CuIn3P2Te2 (P-4m2)
functional: PET-OMat-S+D3(BJ) (machine-learned potential)
lowest q = 0 optical phonon frequency ν_opt (minus sign if imaginary): 37.78 1/cm

RaSrSTe (R3m), +2% uniaxial strain along [0001]
functional: r²SCAN+rVV10
volume: 36.5 Å³ per atom

Cd3Al2GaSb3Te3 (Cm)
functional: PBEsol
incompressibility: 47 GPa

ScTa5 (P-62m)
functional: PET-MAD-S 1.6 (machine-learned potential)
elastic modulus C11: -162.3 GPa
elastic modulus C12: 464.7 GPa
elastic modulus C13: 103.2 GPa
elastic modulus C33: 223.6 GPa
elastic modulus C44: 8.28 GPa